Compound	Case	Functional	Remark	Result
Si(111), with one Cl on each top Si atom, after adsorbing 10.4 Cl per nm²	reaction 1/2 Cl2(g) → Cl(surface), 1.15 nm² cell	r²SCAN+rVV10	this method missed its lab check on metals; a rebuilt layer, which a real surface needn't reach	average reaction energy from zero to this coverage -1.49 eV; mean ΔE$_{rxn}$ from 6.9 nm⁻² up to this coverage -1.96 eV
initially clean Al(100) after adsorption of 3.1 F atoms per nm²	reaction HF(g) → F(surface) + 1/2 H2(g), 1.27 nm² cell	RPBE//r²SCAN+rVV10	r2SCAN+rVV10 missed its lab check; a rebuilt layer, which a real surface needn't reach	average reaction energy from zero to this coverage -1.43 eV